GaB4As4Sb (I-4) by DFT (r2SCAN) → me* 0.30 m_0
In3CdZn2P3Se3 (Cm) by DFT (PBEsol) → me* 0.06 m_0
CdMn2Br6 (P-31m) by rVV10 (remark: doubtful) → me* 2.69 m_0
Ca2NF (Fd-3m) by hybrid DFT (HSE06) → me* 0.43 m_0
Ag2CaSe2 (P-3m1) by r2SCAN+D4 → me* 0.14 m_0
Ga2BN2P (Imm2) by r2SCAN+rVV10 → me* 0.35 m_0
Sr8S2TeSe5 (Immm) by DFT (PBEsol) → me* 0.38 m_0
tin(II) selenide (SnSe) (P2_1/m), two-dimensional crystal, 1-layer by DFT-LDA (remark: doubtful: the cells may differ in a second way, such as a distortion that only some of them made, so their differences needn't come from the stated change) → me* 0.07 m_0
ZnSn4MgO6 (Cm), two-dimensional crystal, 1-layer by HISS → me* 0.85 m_0
Cs2PtBi2 (Cmcm) by vdW-DF-C09 → me* 0.25 m_0
PdBaO3 (P6_3mc) by DFT (r2SCAN) → me* 1.46 m_0
Zn4MgS3Te2 (R3m) by DFT (r2SCAN) → me* 0.18 m_0
AlCdCl4 (P-1), two-dimensional crystal, N = 2 layers by DFT-LDA → me* 0.83 m_0
HfMg2GeO6 (R3) by hybrid DFT (HSE06) → me* 0.47 m_0
nickel dioxide (NiO2) (P6_3mc), two-dimensional crystal, N = 2 layers by r2SCAN+rVV10 → me* 0.87 m_0
Cr2PbBaO8 (I-4) by OFR2 → me* 1.82 m_0